Formula, Space group, experiment, Functional, Result
TlCu31O48, R3, -, r2SCAN+U, bulk elastic modulus 198 GPa
Ca2V2O7, P41212, Ca2V2O7 (P-1): formation enthalpy = -3083.4 kJ/mol (298 K), r²SCAN, E_form -3.01 eV/atom
chalcopyrite AlCuS2, -, "band gap = 3.5 eV (chalcopyrite, 298 K)", HSE06, computed bandgap 3.15 eV
tetragonal MnV4O20As3, No. 81, -, r2SCAN+rVV10, bulk elastic modulus 52 GPa